Simulation summary

TiMoTaC3 (C2/m) / MS-PBEl / density of states within about 0.4 eV of the Fermi level: 0.377 states/eV per atom
cubic Fe11Si5 (Pm-3m) / HISS / density of states within about 0.4 eV of the Fermi level: 0.277 states/eV per atom / spin polarisation near the Fermi level: -22.56 % / largest spin moment on one atom: 3.224 μB